First-principles data

We ran DFT (LDA) on triiron silicide (No. 225) (+2.4% uniaxial deformation along [001]) and found that its magnetization M is 1.05 μB/atom. When unstrained Fe3Si (D0_3 (AlFe3 type), Fm-3m) is measured, the saturation moment per atom is 1.21 μB (6.5 K).
We ran WC on Cu3Au-type VIr3 (under an applied pressure of 2 GPa) and found that its N(E) within ~0.2 eV of EF is 0.550 states/eV per atom and its mean Fermi velocity ⟨vF⟩ is 4.765 10⁵ m/s.
When Heusler ScPt2Al is calculated with BEEF-vdW, the mean atomic volume is 16.5 Å^3/atom.
When B2 RuGa (No. 221) (under biaxial strain of +0.75% in the (001) plane) is calculated with DFT-r2SCAN, the N(E) within ~0.2 eV of EF is 0.847 states/eV per atom, the mean Fermi velocity ⟨vF⟩ is 5.044 10⁵ m/s, the strain energy is 1.415 meV per atom and the average in-plane normal stress (+ tensile, − compressive) is 2.319 GPa.
We ran DFT-r2SCAN on Zn4Sb2S (No. 139) and found that its volumetric mass density is 5.688 g/cm^3, its ⟨dNN⟩ is 2.421 Å, its length of lattice vector a is 4.883 Å, its c-axis length is 13.15 Å and its ⟨d⟩ from the Zn site to its 2 NNs is 2.438 Å.
When the ytterbium bismuth oxide Yb4Bi2O (No. 139) is calculated with r2SCAN+D4, the conduction-band effective mass is 0.16 m₀.
When Hg3ZnTe4 (Amm2) is calculated with DFT-PBEsol, the lowest zone-center optical phonon frequency (negative if imaginary) is 15.95 cm⁻¹.
When La2AuCdSi2 (P-6m2) is calculated with DFT-PBEsol, the mean atomic volume is 23.4 Å^3/atom.
When VFeCoAg (Pmmm) is calculated with DFT (LDA) (remark: doubtful), the N(E) within ~0.2 eV of EF is 0.881 states/eV per atom, the mean Fermi velocity ⟨vF⟩ is 1.880 10⁵ m/s, the near-EF spin polarization is -81.64 % and the maximum local spin moment is 1.375 μB.
When the potassium rubidium lithium telluride KRb3Li4Te4 (No. 2) is calculated with DFT-r2SCAN (remark: doubtful), the direction-averaged hole mass mh (harmonic mean) is 0.857 m₀.
When the scandium tantalum iron germanide ScTaFeGe2 (No. 12) is calculated with MACE-MPA-0 (machine-learned potential), the formation enthalpy is -0.46 eV per atom.
We ran optB88-vdW on the nickel silver arsenide NiAgAs (No. 216) (remark: without LO-TO splitting) and found that its highest-frequency Γ mode without LO–TO splitting is 213 cm⁻¹.
When Cd2SnSSe2 (No. 164) is calculated with DFT-r2SCAN, the mean atomic volume is 23.5 Å^3/atom.
When the hafnium scandium cobalt antimonide Hf3Sc3CoSb2 (No. 189) is calculated with DFT-PBEsol, the mean atomic volume is 20.6 Å^3/atom.
When the cadmium zirconium nitride CdZrN2 (No. 141) is calculated with PET-MAD-S 1.6 (machine-learned potential), the lowest zone-center optical phonon frequency (negative if imaginary) is -39.80 cm⁻¹.
When tantalum(V) nitride (No. 63) ((100)-plane biaxial strain: +1%, cell clamped out of plane) is calculated with DFT-r2SCAN, the ⟨dNN⟩ is 2.008 Å, the shortest N–neighbor distance in the first coordination shell is 1.963 Å and the first-shell N bond distance (max.) is 2.283 Å.
We ran DFT-r2SCAN on the nickel silver oxide NiAg3O6 (No. 65) and found that its mean atomic volume is 12.4 Å^3/atom.
When the niobium antimonide Nb3Sb2 (No. 166) (under an applied pressure of 4 GPa) is calculated with WC, the N(E) within ~0.2 eV of EF is 0.700 states/eV per atom.
We ran vdW-DF3-opt2 on InAl4N2As3 (No. 160) (remark: doubtful: it includes the strain energy of another functional's geometry) and found that its formation enthalpy is -0.37 eV per atom.
We ran DFT-HSE06 on the lithium silver carbide LiAgC2 (No. 187) and found that its calculated band-gap energy is 2.14 eV.
We ran DFT (LDA) on intermetallic CaLaIrAu (No. 38) and found that its N(E) within ~0.2 eV of EF is 0.495 states/eV per atom and its mean Fermi velocity ⟨vF⟩ is 4.606 10⁵ m/s.
When hafnium trisulfide (No. 11) (+1.5% uniaxial deformation along [100]) is calculated with HSE06+D3, the mean atomic volume is 20.8 Å^3/atom.
We ran PET-OMat-S (machine-learned potential) on Nb6Pt7 (R-3m) and found that its mean atomic volume is 17.0 Å^3/atom.
We ran LDA (VWN) on the iron aluminum germanide Fe6AlGe (No. 187) (ferromagnetic (0001) sheets with alternating magnetization) and found that its magnetization M is 0.00 μB/atom.